MgTl₂Cl₄ (C2/m), substitutional oxygen on the chlorine site (2-fold site), doped with 5% oxygen / HSE06 / theoretical widest band gap in the vicinity of the Fermi level: 2.336 eV / theoretical gap between the highest occupied and lowest unoccupied levels: 1.523 eV / cell spin magnetic moment: 1 Bohr magnetons / largest on-site spin moment: 0.346 Bohr magnetons
cinnabar-type mercuric selenide / optB88-vdW / theoretical widest band gap in the vicinity of the Fermi level: 0.814 eV / theoretical gap between the highest occupied and lowest unoccupied levels: 0.814 eV [experiment: HgSe (F-43m): band gap 0.0 eV (zero-gap material)]
RaPdO₃ (P6₃mc), substitutional silver on the palladium site, substitution level 1/6 / HSE06 (remark: doubtful: the cell's symmetry or starting geometry may have kept it from a lower structure) / theoretical widest band gap in the vicinity of the Fermi level: 1.215 eV / theoretical gap between the highest occupied and lowest unoccupied levels: 0.994 eV
Y₂Se₂Te (Immm) / HSE06 / theoretical widest band gap in the vicinity of the Fermi level: 2.213 eV / theoretical gap between the highest occupied and lowest unoccupied levels: 2.213 eV
ordered MgSn₀.₅Si₀.₅P₂ (I4̄), substitutional gallium on the tin site, substitution level 1/8 / HSE06 / theoretical widest band gap in the vicinity of the Fermi level: 2.231 eV / theoretical gap between the highest occupied and lowest unoccupied levels: 0.000 eV
ordered Sn₀.₂₅Si₀.₂₅Ge₀.₅ (Amm2), neutral tin vacancy defect (next to 4 Ge), 32 atoms/cell / HSE12 (remark: doubtful: the cell, or its vacuum, may be too small for this result) / theoretical widest band gap in the vicinity of the Fermi level: 0.244 eV / theoretical gap between the highest occupied and lowest unoccupied levels: 0.244 eV
ordered YSc₁.₅In₁.₅N₄ (Cmm2), neutral scandium vacancy defect (site 1 of 2), 32 atoms/cell / LDA (remark: doubtful: the moment doesn't fit the electron count, so bands are partly filled on this k-mesh) / theoretical widest band gap in the vicinity of the Fermi level: 1.600 eV / theoretical gap between the highest occupied and lowest unoccupied levels: 0.000 eV
In₄Ga₂AsSb₅ (P3m1) / PBE0 / theoretical widest band gap in the vicinity of the Fermi level: 0.731 eV / theoretical gap between the highest occupied and lowest unoccupied levels: 0.731 eV